At the SevenNet-l3i5 (machine-learned potential) level, Ni1 Pd5 in P-62m, hexagonal shows an incompressibility of 173 GPa.